Task: estimate the r2SCAN result for the (10-14) face of Zn2CuLuO4 [R-3m].
Answer: valence band maximum below the vacuum level 4.56 eV

Task: estimate the r2SCAN result for the (210) face of Re2MgN4 [Pbcn].
Answer: surface energy γ 2.17 J/m^2

Task: estimate the RPBE result for the (101) face of GaFe [P4/mmm] (slab: large).
Answer: E_ads(F) from RPBE -0.14 eV

Task: estimate the r²SCAN+rVV10 result for the (110) face of La3NTe3 [C2/m].
Answer: surface energy γ 0.61 J/m^2

Q: What does r2SCAN give for Li2ZnSnSe2S2 [P21]?
A: The atomic volume is 23.1 A^3/atom.

Task: estimate the r2SCAN result for AlB2-type MnB2.
Answer: maximum magnetic moment on an individual atom 2.92 μB, magnetic polarization J 0.00 T, spin polarization ratio at the Fermi energy (absolute value) 0.00 % and energy by which FM order is favored over the best competing order -209 meV per magnetic atom
Experiment gives it an ordered moment of 2.6 μB (for Mn, 77 K) and a saturation moment per atom of 0.0633 μB (AlB2 type).

Task: estimate the r2SCAN result for AlInSeS [C2/c].
Answer: shear modulus 7 GPa and Young's modulus 19 GPa

Task: estimate the r²SCAN+rVV10 result for Sn2In2Ba3Br2 [P6_3/mmc].
Answer: density 5.45 g/cm3, energy relative to competing phases 40 meV per atom, crystal binding energy relative to isolated atoms 3.72 eV/atom and electronic density of states at the Fermi level N(EF) 0.05 per eV per atom

Q: What does r2SCAN give for WInO3 [Pm-3m] (remark: the magnetic order is undecided)?
A: The maximum magnetic moment on an individual atom is 0.06 μB, the magnetic polarization J is 0.02 T, the spin polarization ratio at the Fermi energy (absolute value) is 3 % and the energy by which FM order is favored over the best competing order is 2 meV per magnetic atom.

Task: estimate the HSE06 result for Nb7NiS16 [P2/m].
Answer: calculated min. direct gap 0.32 eV

Q: What does r2SCAN give for WCuGdKO6 [P2_1]?
A: The shear modulus is 40 GPa and the Young's modulus is 102 GPa.

Task: estimate the r2SCAN result for Ta30N49 [Cm].
Answer: density 9.95 g/cm3, energy relative to competing phases 25 meV per atom, crystal binding energy relative to isolated atoms 7.24 eV/atom and electronic density of states at the Fermi level N(EF) 0.10 per eV per atom